Formula & Space group & Case & Functional & Result \\
\hline
cristobalite-like GeSe2 & I-42d & Sn on Se's site & DD-RSH-CAM & shortest Sn–Se bond length, q = +2 2.76 Å; off-center displacement of Sn (charge state +2) 1.79 Å; shortest Sn–Ge bond length, q = 0 2.75 Å; off-center displacement of Sn (charge state 0) 1.04 Å; shortest Sn–Ge bond length, q = -2 2.70 Å; off-center displacement of Sn (charge state -2) 0.92 Å \\
zinc-blende ZnSe & F-43m & Sn on Zn's site & HSE & shortest Sn–Se bond length, q = +1 2.66 Å; off-center displacement of Sn (charge state +1) 0.05 Å; shortest Sn–Se bond length, q = 0 2.71 Å; off-center displacement of Sn (charge state 0) 0.72 Å \\